Computed values

HSEsol gives Ru4Ta3NbC6 in P1 (remark: doubtful: it includes the strain energy of another functional's geometry) a mixing enthalpy with respect to C2/m Ru2Ta2C3 and C2/m Ru2Nb2C3 of -0.514 meV per atom.